Calculated properties

1. Sr2B4SnPbS12 [P-1]: BEEF-vdW (remark: doubtful: it includes the strain energy of another functional's geometry) energy of mixing from SrB2PbS6 and SrB2SnS6 in the R-3 structure 0.074 meV/atom